First-principles data

- Be6S5O (P31m), +1.6% biaxial strain in the (0001) plane: r²SCAN static dielectric constant 8.0
- Cs4AuCuAs2 (C2/m), -1.5% uniaxial strain along [100]: GGA-PBEsol (remark: doubtful) average high-frequency dielectric constant 7.564, mean long-wavelength refractive index 2.750
- RhZn<sub>2</sub>Ga (#123): PET-MAD-S 1.6 (machine-learned potential) elastic stiffness coefficient c<sub>44</sub> 61.89 GPa, Poisson's ratio (Hill) 0.352, longitudinal wave velocity of the polycrystalline aggregate 4.492 km/s, isotropic aggregate V<sub>S</sub> 2.149 km/s, θ<sub>D</sub> from the mean sound velocity 300.6 K
- fluorite-type PtSn<sub>2</sub>: DFT-LDA (remark: doubtful) density of states within about 0.4 eV of the Fermi energy 0.434 states/eV per atom
- Al<sub>2</sub>PTaO<sub>8</sub> (#65): HSE calculated E<sub>g</sub>^dir 3.131 eV
- Sr<sub>7</sub>MgSi<sub>4</sub> (#215): LMBJ reciprocal of the direction-averaged inverse hole effective mass 0.850 m_0
- ScTiN (#156): HSE density of states within about 0.2 eV of the Fermi energy 0.522 states/eV per atom, average v<sub>F</sub> 3.278 10⁵ m/s
- Ru<sub>2</sub>CuAl (#225): WC (remark: doubtful: it includes the strain energy of another functional's geometry) enthalpy of formation -0.05 eV per atom
- ScSb3STe5 (Pm): MACE-MPA-0+D3(BJ) (machine-learned potential) (remark: without LO-TO splitting) maximum zone-center phonon frequency (no LO-TO splitting) 218 cm⁻¹
- Al5Bi2As2Sb (R3m): r²SCAN reciprocal of the direction-averaged inverse hole effective mass 0.134 m_0
- SnCl<sub>3</sub>Br (#31), at 1.5 GPa: HSE06+D3 calculated bandgap energy 4.17 eV
- SrCa<sub>5</sub>Se<sub>6</sub> (#12): GGA-PBEsol B<sub>0</sub> 51 GPa
- CaRhZn<sub>2</sub> (#160): WC enthalpy of formation -0.34 eV per atom
- inverse Heusler Ti<sub>2</sub>CoGe: r²SCAN total magnetic moment per atom 0.75 μB per atom
- La<sub>4</sub>Au<sub>2</sub>Zn<sub>5</sub>Ag (#42): rMS-RPBEl density of states within about 0.4 eV of the Fermi energy 0.813 states/eV per atom
- Ni2In2Sb (P-3m1): r²SCAN enthalpy of formation -0.09 eV per atom
- VNi2Ag (P4/mmm): DFT-LDA (remark: doubtful) average v<sub>F</sub> 2.910 10⁵ m/s
- Rb<sub>2</sub>SeI<sub>4</sub> (#139): SevenNet-0 (machine-learned potential) enthalpy of formation -1.02 eV per atom
- Ca<sub>4</sub>GeTe<sub>5</sub> (#79): HSE calculated bandgap energy 2.47 eV
- BaPdPbSi<sub>2</sub> (#107): DFT-LDA mean atomic volume 22.1 A^3/atom
- V<sub>2</sub>Cu<sub>2</sub>C (#166): HSE density of states within about 0.2 eV of the Fermi energy 0.539 states/eV per atom, elastic stiffness coefficient c<sub>11</sub> 204.9 GPa, elastic stiffness coefficient c<sub>12</sub> 179.6 GPa, elastic stiffness coefficient c<sub>13</sub> 124.7 GPa, elastic stiffness coefficient c<sub>33</sub> 213.6 GPa, elastic stiffness coefficient c<sub>44</sub> 45.46 GPa
- La<sub>6</sub>Te<sub>4</sub>SO (#12), at 2 GPa: HSE mean atomic volume 28.2 A^3/atom
- In<sub>2</sub>GaN<sub>3</sub> (#156): r²SCAN min. optical phonon freq. at Γ (imag. as negative) 71.20 cm⁻¹
- WAl3 (P4/mmm): GGA-PBEsol (remark: doubtful) density of states within about 0.2 eV of the Fermi energy 0.492 states/eV per atom, average v<sub>F</sub> 5.954 10⁵ m/s